Compound & System & Theory & Remark & Result \\
\hline
non-crystalline In-Zn oxide of metal composition In:Zn = 1:5 & O atom (bonded to 1 In and 3 Zn; 3.55 Å from the defect) at interstitial H (charge +1; as a hydroxyl; nearest metals Zn at 2.4 Å, Zn at 2.4 Å, Zn at 2.6 Å, Zn at 2.7 Å and Zn at 2.7 Å) & DFT (r2SCAN) & not checked against measurements; a learned potential made the glass; without the cell's charged background, about 0.2 eV higher per unit of positive charge; with the core hole its sign may differ & initial-state O 1s binding-energy shift (relative to its element's mean in the defect-free film) -0.33 eV; initial-state O 1s binding-energy shift (relative to the same atom without the defect) 0.28 eV \\
a-InGaZnO4 & O atom (bonded to 1 In and 2 Ga; 3.88 Å from the defect) at interstitial H (charge +1; as a hydroxyl; nearest metals Ga at 2.4 Å, Zn at 2.5 Å, Zn at 2.7 Å, Zn at 2.8 Å and Ga at 2.9 Å) & DFT (r2SCAN) & not checked against measurements; a learned potential made the glass; includes a lasting rearrangement of the glass; without the cell's charged background, about 0.2 eV higher per unit of positive charge; with the core hole its sign may differ & initial-state O 1s binding-energy shift (relative to its element's mean in the defect-free film) 0.55 eV; initial-state O 1s binding-energy shift (relative to the same atom without the defect) 0.08 eV \\
non-crystalline Ga-Zn oxide of metal composition Ga:Zn = 1:2 & O atom (bonded to 2 Ga and 1 Zn; to 3 Ga without the defect; 2.84 Å from the defect) at an O vacancy holding one H (charge -1; as H on metal; the missing O was bonded to 2 Ga and 2 Zn; nearest metals Ga at 1.8 Å, Zn at 2.6 Å, Zn at 2.8 Å, Zn at 3.3 Å and Zn at 3.4 Å) & DFT (r2SCAN) & not checked against measurements; a learned potential made the glass; metals trap two of the electrons, and in HSE06 such forms are almost never as stable as charge +1; includes a lasting rearrangement of the glass; without the cell's charged background, about 0.2 eV higher per unit of positive charge; with the core hole its sign may differ & initial-state O 1s binding-energy shift (relative to its element's mean in the defect-free film) 0.16 eV; initial-state O 1s binding-energy shift (relative to the same atom without the defect) -0.23 eV \\
amorphous In-Ga oxide (In:Ga = 2:1) & O atom (bonded to 1 In and 2 Ga; 3.72 Å from the defect) at interstitial H (charge -1; as a hydroxyl; nearest metals Ga at 2.4 Å, In at 2.6 Å, In at 2.6 Å, Ga at 2.8 Å and In at 2.9 Å) & DFT (r2SCAN) & not checked against measurements; a learned potential made the glass; metals trap two of the electrons, and in HSE06 such forms are almost never as stable as charge +1; without the cell's charged background, about 0.2 eV higher per unit of positive charge; with the core hole its sign may differ & initial-state O 1s binding-energy shift (relative to its element's mean in the defect-free film) 0.46 eV; initial-state O 1s binding-energy shift (relative to the same atom without the defect) 0.25 eV \\
a-InGaZnO (In:Ga:Zn = 1:1:4) & O atom (bonded to 1 In and 3 Zn; 2.93 Å from the defect) at an O vacancy holding one H (charge +1; as H on metal; the missing O was bonded to 1 In, 1 Ga and 1 Zn; nearest metals In at 1.8 Å, Zn at 2.5 Å, Ga at 2.6 Å, In at 3.2 Å and Zn at 3.4 Å) & DFT (r2SCAN) & not checked against measurements; a learned potential made the glass; without the cell's charged background, about 0.2 eV higher per unit of positive charge; with the core hole its sign may differ & initial-state O 1s binding-energy shift (relative to its element's mean in the defect-free film) -0.06 eV; initial-state O 1s binding-energy shift (relative to the same atom without the defect) -0.06 eV \\
amorphous In-Ga-Zn oxide (In:Ga:Zn = 1:3:6) & O atom (bonded to 1 In, 2 Ga and 1 Zn; 2.83 Å from the defect) at interstitial H (charge -1; as H on metal; nearest metals Ga at 1.6 Å, Zn at 2.0 Å, Zn at 2.1 Å, Zn at 3.2 Å and Zn at 3.3 Å) & DFT (r2SCAN) & not checked against measurements; a learned potential made the glass; usually not the lowest form at this charge; without the cell's charged background, about 0.2 eV higher per unit of positive charge; with the core hole its sign may differ & initial-state O 1s binding-energy shift (relative to its element's mean in the defect-free film) 0.54 eV; initial-state O 1s binding-energy shift (relative to the same atom without the defect) -0.09 eV \\
a-InGaZnO (In:Ga:Zn = 3:1:1) & O atom (bonded to 2 In and 1 Zn; 2.14 Å from the defect) at interstitial H (charge +1; as a hydroxyl; nearest metals Ga at 2.5 Å, Zn at 2.6 Å, In at 2.7 Å, In at 2.9 Å and In at 3.1 Å) & DFT (r2SCAN) & not checked against measurements; a learned potential made the glass; without the cell's charged background, about 0.2 eV higher per unit of positive charge; with the core hole its sign may differ & initial-state O 1s binding-energy shift (relative to its element's mean in the defect-free film) -0.02 eV; initial-state O 1s binding-energy shift (relative to the same atom without the defect) 0.29 eV \\
non-crystalline In-Zn oxide of metal composition In:Zn = 1:1 & O atom (bonded to 3 In; 2.88 Å from the defect) at interstitial H (charge +1; as a hydroxyl; nearest metals In at 2.5 Å, In at 2.6 Å, In at 2.9 Å, In at 3.2 Å and Zn at 3.2 Å) & DFT (r2SCAN) & not checked against measurements; a learned potential made the glass; includes a lasting rearrangement of the glass; without the cell's charged background, about 0.2 eV higher per unit of positive charge; with the core hole its sign may differ & initial-state O 1s binding-energy shift (relative to its element's mean in the defect-free film) -0.20 eV; initial-state O 1s binding-energy shift (relative to the same atom without the defect) -0.09 eV \\
amorphous In-Ga-Zn oxide (In:Ga:Zn = 5:1:3) & O atom (of a hydroxyl; neighbours Zn at 2.25 Å (which has 5 O), In at 2.33 Å (6 O), In at 2.48 Å (5 O); H at 0.969 Å; 0.97 Å from the defect) at interstitial H (charge +1; as a hydroxyl; nearest metals Zn at 2.6 Å, In at 2.8 Å, Zn at 2.8 Å, In at 2.9 Å and Ga at 3.0 Å) & DFT (r2SCAN) & not checked against measurements; a learned potential made the glass; includes a lasting rearrangement of the glass; without the cell's charged background, about 0.2 eV higher per unit of positive charge; with the core hole its sign may differ & initial-state O 1s binding-energy shift (relative to its element's mean in the defect-free film) 0.57 eV; initial-state O 1s binding-energy shift (relative to the same atom without the defect) 1.15 eV \\
amorphous In-Ga-Zn oxide (In:Ga:Zn = 1:1:2) & O atom (bonded to 1 In, 1 Ga and 1 Zn; 2.95 Å from the defect) at an O vacancy (charge +2; the missing O was bonded to 2 Ga and 1 Zn; nearest metals Ga at 1.7 Å, Zn at 1.9 Å, Ga at 1.9 Å, Zn at 3.3 Å and In at 3.3 Å) & DFT (r2SCAN) & not checked against measurements; a learned potential made the glass; the structure isn't a minimum in HSE06; includes a lasting rearrangement of the glass; without the cell's charged background, about 0.2 eV higher per unit of positive charge; with the core hole its sign may differ & initial-state O 1s binding-energy shift (relative to its element's mean in the defect-free film) -0.18 eV; initial-state O 1s binding-energy shift (relative to the same atom without the defect) 0.16 eV \\
amorphous In-Ga-Zn oxide (In:Ga:Zn = 1:3:2) & O atom (bonded to 2 Ga and 1 Zn; 3.51 Å from the defect) at interstitial H (charge -1; as a hydroxyl; nearest metals Ga at 2.3 Å, Zn at 2.5 Å, Ga at 2.8 Å, Zn at 2.8 Å and Ga at 2.9 Å) & DFT (r2SCAN) & not checked against measurements; a learned potential made the glass; metals trap two of the electrons, and in HSE06 such forms are almost never as stable as charge +1; without the cell's charged background, about 0.2 eV higher per unit of positive charge; with the core hole its sign may differ & initial-state O 1s binding-energy shift (relative to its element's mean in the defect-free film) -0.15 eV; initial-state O 1s binding-energy shift (relative to the same atom without the defect) 0.06 eV \\
a-InGaZnO (In:Ga:Zn = 4:2:3) & O atom (bonded to 1 In, 1 Ga and 2 Zn; 2.86 Å from the defect) at an O vacancy holding two H (charge 0; as two H on metals; the missing O was bonded to 3 In; nearest metals In at 2.0 Å, In at 2.2 Å, In at 2.3 Å, Ga at 3.0 Å and Zn at 3.1 Å) & DFT (r2SCAN) & not checked against measurements; a learned potential made the glass; with the core hole its sign may differ & initial-state O 1s binding-energy shift (relative to its element's mean in the defect-free film) -0.14 eV; initial-state O 1s binding-energy shift (relative to the same atom without the defect) 0.16 eV \\
a-InGaZnO (In:Ga:Zn = 1:4:1) & O atom (bonded to 4 Ga; 3.23 Å from the defect) at an O vacancy (charge 0; the missing O was bonded to 3 Ga; nearest metals Ga at 1.5 Å, Ga at 1.7 Å, Ga at 2.3 Å, Ga at 3.1 Å and Zn at 3.1 Å) & DFT (r2SCAN) & not checked against measurements; a learned potential made the glass; with the core hole its sign may differ & initial-state O 1s binding-energy shift (relative to its element's mean in the defect-free film) 0.09 eV; initial-state O 1s binding-energy shift (relative to the same atom without the defect) -0.03 eV \\
a-InGaZnO (In:Ga:Zn = 3:2:1) & O atom (bonded to 3 In and 1 Ga; 2.52 Å from the defect) at interstitial H (charge -1; as H on metal; nearest metals Ga at 1.8 Å, In at 2.0 Å, Zn at 2.4 Å, In at 2.5 Å and Ga at 2.8 Å) & DFT (r2SCAN) & not checked against measurements; a learned potential made the glass; usually not the lowest form at this charge; includes a lasting rearrangement of the glass; without the cell's charged background, about 0.2 eV higher per unit of positive charge; with the core hole its sign may differ & initial-state O 1s binding-energy shift (relative to its element's mean in the defect-free film) 0.16 eV; initial-state O 1s binding-energy shift (relative to the same atom without the defect) -0.04 eV \\
a-InGaZnO (In:Ga:Zn = 2:1:1) & O atom (bonded to 1 In and 2 Ga; 1.97 Å from the defect) at interstitial H (charge -1; as a hydroxyl; nearest metals Zn at 2.5 Å, Zn at 2.6 Å, Ga at 2.7 Å, In at 2.8 Å and Ga at 3.0 Å) & DFT (r2SCAN) & not checked against measurements; a learned potential made the glass; the structure isn't a minimum in HSE06; metals trap two of the electrons, and in HSE06 such forms are almost never as stable as charge +1; includes a lasting rearrangement of the glass; without the cell's charged background, about 0.2 eV higher per unit of positive charge; with the core hole its sign may differ & initial-state O 1s binding-energy shift (relative to its element's mean in the defect-free film) -0.11 eV; initial-state O 1s binding-energy shift (relative to the same atom without the defect) -0.02 eV \\
non-crystalline Ga-Zn oxide of metal composition Ga:Zn = 2:1 & O atom (bonded to 3 Ga; 2.75 Å from the defect) at interstitial H (charge -1; as a hydroxyl; nearest metals Ga at 2.4 Å, Zn at 2.4 Å, Ga at 2.7 Å, Ga at 2.9 Å and Ga at 2.9 Å) & DFT (r2SCAN) & not checked against measurements; a learned potential made the glass; metals trap two of the electrons, and in HSE06 such forms are almost never as stable as charge +1; includes a lasting rearrangement of the glass; without the cell's charged background, about 0.2 eV higher per unit of positive charge; with the core hole its sign may differ & initial-state O 1s binding-energy shift (relative to its element's mean in the defect-free film) 0.23 eV; initial-state O 1s binding-energy shift (relative to the same atom without the defect) -0.07 eV \\
amorphous In-Ga-Zn oxide (In:Ga:Zn = 4:1:1) & O atom (bonded to 2 In, 1 Ga and 1 Zn; 2.87 Å from the defect) at an O vacancy (charge 0; the missing O was bonded to 1 In and 2 Ga; nearest metals Ga at 1.4 Å, In at 1.9 Å, Ga at 2.0 Å, In at 3.5 Å and In at 3.6 Å) & DFT (r2SCAN) & not checked against measurements; a learned potential made the glass; with the core hole its sign may differ & initial-state O 1s binding-energy shift (relative to its element's mean in the defect-free film) -0.03 eV; initial-state O 1s binding-energy shift (relative to the same atom without the defect) 0.07 eV \\
non-crystalline In-Zn oxide of metal composition In:Zn = 1:3 & O atom (bonded to 3 Zn; 2.98 Å from the defect) at an O vacancy (charge 0; the missing O was bonded to 4 Zn; nearest metals Zn at 1.5 Å, Zn at 1.9 Å, Zn at 2.2 Å, Zn at 2.3 Å and Zn at 3.3 Å) & DFT (r2SCAN) & not checked against measurements; a learned potential made the glass; includes a lasting rearrangement of the glass; with the core hole its sign may differ & initial-state O 1s binding-energy shift (relative to its element's mean in the defect-free film) -0.72 eV; initial-state O 1s binding-energy shift (relative to the same atom without the defect) -0.22 eV \\
a-InGaZnO (In:Ga:Zn = 2:2:1) & O atom (bonded to 2 In and 1 Ga; 2.62 Å from the defect) at interstitial H (charge +1; as a hydroxyl; nearest metals Ga at 2.3 Å, Zn at 2.5 Å, Zn at 2.9 Å, In at 3.0 Å and In at 3.1 Å) & DFT (r2SCAN) & not checked against measurements; a learned potential made the glass; without the cell's charged background, about 0.2 eV higher per unit of positive charge; with the core hole its sign may differ & initial-state O 1s binding-energy shift (relative to its element's mean in the defect-free film) -0.36 eV; initial-state O 1s binding-energy shift (relative to the same atom without the defect) 0.06 eV \\
non-crystalline In-Ga oxide of metal composition In:Ga = 3:1 & O atom (bonded to 3 In and 1 Ga; 3.98 Å from the defect) at interstitial H (charge -1; as H on metal; nearest metals In at 1.8 Å, In at 1.9 Å, Ga at 3.1 Å, In at 3.2 Å and In at 3.4 Å) & DFT (r2SCAN) & not checked against measurements; a learned potential made the glass; usually not the lowest form at this charge; includes a lasting rearrangement of the glass; without the cell's charged background, about 0.2 eV higher per unit of positive charge; with the core hole its sign may differ & initial-state O 1s binding-energy shift (relative to its element's mean in the defect-free film) 0.27 eV; initial-state O 1s binding-energy shift (relative to the same atom without the defect) 0.07 eV \\
amorphous HfO2 on monolayer WSe2 & model's only O atom bonded to five Hf in the amorphous HfO2 in a stack & PBEsol on HSE06+D3(BJ) geometries & atoms' shifts narrowly missed their lab check; one small model of the interface & initial-state O 1s binding-energy shift (relative to the mean line inside the amorphous HfO2) 0.06 eV \\
a-InGaZnO (In:Ga:Zn = 1:2:1) & O atom (bonded to 2 In and 1 Ga; 3.57 Å from the defect) at an O vacancy (charge 0; the missing O was bonded to 3 In; nearest metals In at 1.8 Å, In at 2.0 Å, In at 2.6 Å, Ga at 3.4 Å and Ga at 4.0 Å) & DFT (r2SCAN) & not checked against measurements; a learned potential made the glass; includes a lasting rearrangement of the glass; with the core hole its sign may differ & initial-state O 1s binding-energy shift (relative to its element's mean in the defect-free film) -0.09 eV; initial-state O 1s binding-energy shift (relative to the same atom without the defect) 0.04 eV \\
a-Ga2O3 & O atom (bonded to 3 Ga; 2.55 Å from the defect) at an O vacancy holding one H (charge -1; as H on metal; the missing O was bonded to 3 Ga; nearest metals Ga at 1.8 Å, Ga at 1.9 Å, Ga at 2.4 Å, Ga at 3.3 Å and Ga at 3.6 Å) & DFT (r2SCAN) & not checked against measurements; a learned potential made the glass; metals trap two of the electrons, and in HSE06 such forms are almost never as stable as charge +1; without the cell's charged background, about 0.2 eV higher per unit of positive charge; with the core hole its sign may differ & initial-state O 1s binding-energy shift (relative to its element's mean in the defect-free film) 0.42 eV; initial-state O 1s binding-energy shift (relative to the same atom without the defect) 0.16 eV \\
amorphous In-Ga-Zn oxide (In:Ga:Zn = 2:1:2) & O atom (bonded to 1 In and 2 Zn; 3.18 Å from the defect) at an O vacancy (charge 0; the missing O was bonded to 2 In and 2 Zn; nearest metals Zn at 1.8 Å, In at 1.9 Å, Zn at 2.2 Å, In at 2.5 Å and In at 2.9 Å) & DFT (r2SCAN) & not checked against measurements; a learned potential made the glass; it may ionize in a larger cell; with the core hole its sign may differ & initial-state O 1s binding-energy shift (relative to its element's mean in the defect-free film) -0.34 eV; initial-state O 1s binding-energy shift (relative to the same atom without the defect) 0.06 eV \\